| compound | space group | case | theory | shortest Cl-Nb distance [Å] | shortest Cl-N distance [Å] | distance of Cl from the nearest ideal N site (a vacated one) [Å] |
|---|---|---|---|---|---|---|
| NbN | P-6m2, hexagonal | V_N–Cl complex, chlorine with 6 Nb and 8 N in its coordination shell | r²SCAN | 2.36 | 2.92 | 0.00 |